First-principles data

Within r2SCAN, the (N(O) + H(i)) complex in monoclinic hafnium oxide (on the O site with 3 Hf neighbours at a mean 2.08 Å, net spin 1 μB at charge +3 and 0 μB at charge +2, in a metastable form at charge +2) (remark: one charge is never the lowest (negative U); it has rearranged away from the named sites; the pair isn't bound at some charges; the host also self-traps holes; from an extrapolated curve; such barriers missed their lab check, and real ones can be far lower) is found to have a classical barrier for hole capture at charge state +2 (configuration-coordinate diagram) of 0.03 eV and an activation barrier for capture of a hole at charge +2, Marcus model of 0.01 eV.